First-principles data

Crystal	Space group	Case	Theory	Thermoelectric power at 600 K and a carrier density of 1e+18 cm⁻³ [μV K⁻¹]	Thermoelectric power at 600 K and a carrier density of 1e+19 cm⁻³ [μV K⁻¹]	Thermoelectric power at 600 K and a carrier density of 1e+20 cm⁻³ [μV K⁻¹]
In₄GeS₄	Pa-3	electrons	r²SCAN + SOC	-358	-174	-54